reaction acac* → CH3C(CH)O* + CH3CO* on Si-terminated CoSi2(111), acac: acetylacetonate | RPBE//rev-vdW-DF2 | activation energy (Ea) relative to the adsorbed reactant state: 0.85 eV
monoclinic gallia, oxygen divacancy, on the O site with 3 Ga neighbours at a mean 1.87 Å and the O site with 3 Ga neighbours at a mean 1.87 Å, net spin 1 μB at charge +1 and 0 μB at charge 0, in a metastable form at charge +1 | HISS (remark: one charge is never the lowest (negative U); this method missed its lab check) | charge-state transition level (+/0) referenced to the VBM: 2.62 eV | charge-state transition level (+/0) under the CBM: 2.77 eV